compound & case & theory & remark & shortest bond length Mo-Mo [Å] & longest bond length Mo-Mo [Å] & bond length Mo-Si (to the adsorbate) [Å] \\
\hline
clean (110) surface of molybdenum & surface Mo atom (bonded to 10 Mo, and to Si of the adsorbate; 0.1 Å above the adsorbate-free surface's top heavy atom; one of 3 alike) beside intact adsorbed SiH2, θ = 0.89 nm⁻² & r2SCAN+rVV10 & at best metastable, as a reacted form is lower & 2.70 & 3.17 & 2.79 \\